Computed values

methylated amorphous SiO2 (a model of SiOCH), with 2.8 Si-CH3 and 1.4 OH per nm², reaction OctPO3H2 → C8H18O3P* + H* (by O-H scission, opening one of the surface's Si-O bonds; OctPO3H2 = octylphosphonic acid), 2.90 nm² cell by ωB97M-V//r2SCAN+rVV10 (remark: not checked against measurements; one patch of a glass that a learned potential made; the slab may have a lower form) => reaction energy with the products still adsorbed and the surface annealed, referenced to the separated reactants -0.37 eV
pristine surface of amorphous InGaZnO4, adsorbed product of the step Ta(NMe2)5 → Ta(NMe2)4* + NMe2*, coverage 0.86 per nm² by r2SCAN on r2SCAN+rVV10 geometries (remark: one small patch, and a learned potential made the glass; the product may have lower forms) => E_vac(with adsorbate) − E_vac(without adsorbate) -1.52 eV